| Compound | Theory | Bulk modulus B0 [GPa] |
|---|---|---|
| zinc-blende germanium carbide | LDA | 197 |